Calculated properties

According to HSE06@PBE, indium pyrosilicate (In2Si2O7) (#12) has a calculated Eg (direct) of 4.956 eV.
At the Vashishta (force field) level, carborundum (SiC) (#156) (+2.25% shear strain between [0001] and [1-100]) shows a total energy per atom referenced to zero strain of 2.033 meV per atom and a shear stress component of 2.792 GPa.